Computed values

| Formula | Space group | System | Theory | Calculated electronic band gap [eV] | lab value |
|---|---|---|---|---|---|
| Hf3Pd2Al3 | P-62m | - | DFT-HSE06 | 0.00 | - |
| Ba2IrAl | R3m | - | BLYP | 0.00 | - |
| VO2 | C2/m, monoclinic | - | GAM | 0.00 | VO2 (monoclinic M): band gap 0.7 eV (approximate, insulating low-temperature phase) |
| Rh2ZnIn2 | P4/mbm | (100) surface, 9.8 Å film | DFT-PBEsol | 0.00 | - |
| ordered Sn0.75Si0.25O2 | C222, orthorhombic | - | DFT-PBEsol | 1.63 | - |
| AlAgMg2S4(100) | I-42m, tetragonal | 14.2 Å film | DFT-HSE06 | 2.50 | - |
| Nb2Ta2Hf | - | (0001)-cut slab, about 10 Å thick (on the ordered crystal's own axes), with Mo for the outermost Ta | rev-vdW-DF2 | 0.00 | - |
| Ga3PAs2 | Cc, monoclinic | - | DFT-PBEsol | 0.87 | - |